Calculated properties

At the r2SCAN+D3(BJ)-ATM level, AgScSrSe3 [No. 63] shows a CBM effective mass of 0.79 m_e.
According to r²SCAN, NiGeO3 [R-3] has a CBM effective mass of 1.65 m_e.
At the HSE level, BiCoTi [No. 216] shows a CBM effective mass of 1.24 m_e.
At the r²SCAN level, HgCaSrF6 [No. 44] shows a CBM effective mass of 0.71 m_e.